First-principles data

Crystal	Space group	Theory	Result
Nb4InAlC2	P-6m2, #187	r²SCAN	mean interband ε2 from 800 to 2500 nm 25
Mo2Rh	I4/mmm	r²SCAN	reflectance (450 nm) 62 %; reflectance (550 nm) 65 %; reflectance (633 nm) 66 %; reflectance (650 nm) 66 %
Y5ZrRh6	Immm, #71	r²SCAN	unscreened plasma energy of free electrons 4.38 eV; least unscreened plasma energy over polarisations 4.25 eV; lowest plasmon 11.39 eV; plasmonic quality −ε1/ε2 at 633 nm 0.35; sunlight absorbed by an opaque piece 42 %; daylight through a 10 nm film 43 %
Na5SrCl7	Cmcm, #63	r²SCAN	field gradient Vzz (Sr) 4.16 ×10²¹ V/m²; field gradient's asymmetry (Sr) 0.87; quadrupole coupling size (Sr) 30.6 MHz; highest NQR line (Sr) 4.78 MHz
Hf2Co3Ru	R-3m, #166	r²SCAN	Curie temperature 583 K; mean field temperature 872 K; Curie Weiss temperature 872 K; magnon bandwidth 507 meV
Ag2PuCl6	P2_1/c, #14	r²SCAN+rVV10 shifted to the HSE06 gap	refractive index at 589 nm (nearly perpendicular to the bc plane) 1.80; refractive index at 589 nm (along b) 2.01; refractive index at 589 nm (at 9° from c) 2.01
CsPrHgSe3	Cmcm	r²SCAN+rVV10	electron density of states mass 0.28 m_e; effective density of conduction states at 300 K 3.8e+18 per cm³; distance to the next conduction band 0.79 eV; hole mass 0.80 m_e; hole density of states mass 1.1 m_e; effective density of valence states at 300 K 2.9e+19 per cm³
NbRuRhGa	I-4m2, #119	r²SCAN	colour CIELAB (L*) 79; colour CIELAB (a*) 0.00; colour CIELAB (b*) -5; colour CIELAB (C*) 5
C5H5ClN4	Cmce, #64	r²SCAN+rVV10	formation energy -0.06 eV/atom
Cr4SnGeC2	P-6m2	r²SCAN	electrons per atom (filled shells, Ge 4s) 1.5; band centre from the Fermi level (filled shells, Ge 4s) -8.87 eV; electrons per atom (filled shells, Ge 4p) 2.8; band centre from the Fermi level (filled shells, Ge 4p) -3.47 eV; electrons per atom (filled shells, C 2p) 3.4; band centre from the Fermi level (filled shells, C 2p) -4.50 eV
Ag2Au4In	I4/mmm, #139	r²SCAN	states at the Fermi level per eV per atom of its element (Ag 4d) 0.046; states at the Fermi level per eV per atom of its element (Au 5d) 0.080; states at the Fermi level per eV per atom of its element (In 5s) 0.18; states at the Fermi level per eV per atom of its element (In 5p) 0.43
AcBeZrN3	P21/m	HSE	computed band gap 1.27 eV